Zr4Al3 (P6/mmm, No. 191), zirconium interstitial (Zr_i)
functional: r²SCAN
remark: not checked against measurements; its lowest form is Zr on Al's site plus Al interstitial; a lower path may exist
migration volume (in the basal plane): -2.3 Å³
Vineyard attempt frequency (in the basal plane): 2.1 THz
magnitude of the saddle's imaginary frequency (in the basal plane): 1.8 THz

Si on the Hf sublattice paired with a missing O atom at the 180° ferroelectric domain wall on (010) in polar orthorhombic (Pca2₁) Hf0.5Zr0.5O2, tetragonal pattern: kept, polar layers: in register, cation order: alternating planes along c, defect charge: 0, positions in nonpolar parent cell: (0, 0, 0) and (0.25, -0.25, 0.25), O site coordination: 3, wall area per defect: 53 Å²
functional: r²SCAN on r²SCAN+rVV10 geometries
remark: not checked against measurements; the defect partly reverses its neighbours
size of its energy difference between the two domains: 0.336 eV